With r2SCAN+rVV10, we obtain for the initially bare rutile GeO2(110) surface at HCl coverage of 8.4 nm⁻² (1.07 nm² slab cell) (remark: from a provisional projection; sensitive to the slab's thickness) a mean H-O ICOHP for added H bonded to 1 O of -8.37 eV and a mean ICOBI per H–O bond, added H with 1 O neighbours of 0.66.